DFT (LDA) run on intermetallic Pt6Ni2Al, (001) film, about 8 Å thick (on the ordered crystal's own axes), with Ir for the outermost Pt (remark: doubtful) finished: net spin moment = 0.00 μB/atom
hybrid DFT (HSE06) run on intermetallic PdNiAu6(100) slab [I4/mmm], 4.0 Å film finished: net spin moment = 0.13 μB/atom
hybrid DFT (HSE06) run on EuAgSeF, (101) film, about 11 Å thick finished: net spin moment = 1.75 μB/atom
DFT (LDA) run on niobium chromium aluminum carbide Nb3CrAl2C2 [P3m1], (11-20) facet, 7.6 Å film finished: net spin moment = 0.09 μB/atom